Compound & Symmetry & System & Method & Remark & Result & expt. \\
\hline
Sn$_2$CoMn & P6/mmm, #191 & - & MACE-MPA-0 (machine-learned potential) & - & atomic volume 18 Å^3/atom & - \\
BeSeO$_4$ & I$\bar{4}$, #82 & - & LAK & - & atomic volume 13 Å^3/atom & - \\
Al3NPAs & P3m1 & - & revPBE & - & atomic volume 18 Å^3/atom & - \\
ordered MoSe$_{0.25}$Te$_{1.75}$ & Pm, #6 & - & optB88-vdW & - & near-Fermi-level density of states (DOS, window half-width ≈ 0.4 eV) 0.370 states/eV per atom & - \\
InSc3Al2N6 & Cm & - & PET-MAD-S 1.6 (machine-learned potential) & - & wavenumber of the lowest-lying optical phonon at the Brillouin zone centre (negative if imaginary) 136.9 cm-1 & - \\
ReVHf & Imma, #74 & +2% uniaxial strain along [100] & DFT (PBE) & - & near-Fermi-level density of states (DOS, window half-width ≈ 0.2 eV) 0.517 states/eV per atom & - \\
monoclinic ZrLi$_2$O$_3$ & C2/c, #15 & -0.5% biaxial strain in the (001) plane & MACE-MPA-0 (machine-learned potential) & - & energy difference ΔE with respect to the unstrained lattice 0.363 meV atom⁻¹; mean in-plane stress σ$_∥$ (positive = tensile) -1.118 GPa & - \\
NaLaTi2O6 & Pmm2 & - & DFT-LDA & - & θ$_D$^el 657.9 K & - \\
ordered Hf$_{0.5}$Zr$_{0.5}$C & P4/mmm, #123 & - & DFT (PBEsol) & - & theoretical density 9.772 g/cm^3; avg. NN distance r$_{NN}$ 2.319 Å & - \\
rhombohedral Sb & R$\bar{3}$m, #166 & +0.75% biaxial strain in the (11-20) plane & DFT (PBEsol) & - & a-axis lattice constant 4.333 Å; c 11.11 Å; theoretical density 6.757 g/cm^3; avg. NN distance r$_{NN}$ 2.918 Å; shortest bond length from Sb to its first coordination sphere 2.918 Å; maximum distance from Sb to its first-shell neighbors 3.328 Å & unstrained Sb (A7, R-3m): a = 4.3, c = 11.24 Å (hexagonal axes); unstrained Sb (R-3m): density 6.69 g/cm³ (300 K) \\
Sc$_2$PCl & Fmmm, #69 & - & SevenNet-0 (machine-learned potential) & doubtful: it relaxed to a cell whose proportions differ from the given one's by over 8% & E$_{form}$ -1.2 eV/atom & - \\
PdSi & P213 & - & DFT (PBEsol) & - & near-Fermi-level density of states (DOS, window half-width ≈ 0.2 eV) 0.323 states/eV per atom & - \\